Q: What does HSE06 give for CaZnBi (space group I4/mmm)?
A: The D(E) averaged from about 0.2 eV below to about 0.2 eV above E_F is 0.223 states/eV per atom, the arithmetic mean of the Voigt and Reuss shear moduli is 14.05 GPa, the VRH-averaged elastic modulus E is 37.94 GPa, the second-order elastic constant C11 is 79.03 GPa, the second-order elastic constant C12 is 38.06 GPa and the second-order elastic constant C13 is 16.58 GPa.

Q: What does MS-PBEl give for Mn2CoGa (space group F-43m) (biaxial ε_∥ = +1.6%, (111) plane)?
A: The D(E) averaged from about 0.2 eV below to about 0.2 eV above E_F is 0.266 states/eV per atom, the average Fermi velocity is 6.321 10⁵ m/s, the spin polarisation of the electronic states near the Fermi level is 83.76 %, the maximum atom-resolved spin moment is 3.595 μ_B, the strain energy is 6.103 meV atom⁻¹ and the average in-plane stress (tensile positive) is 5.265 GPa.

Task: estimate the LDA result for ZrWSe2Te2 (space group P3m1).
Answer: D(E) averaged from about 0.2 eV below to about 0.2 eV above E_F 0.355 states/eV per atom

Task: estimate the r2SCAN result for IrAg2Co3 (space group P2/m).
Answer: D(E) averaged from about 0.2 eV below to about 0.2 eV above E_F 0.706 states/eV per atom, spin polarisation of the electronic states near the Fermi level -57.93 % and maximum atom-resolved spin moment 2.127 μ_B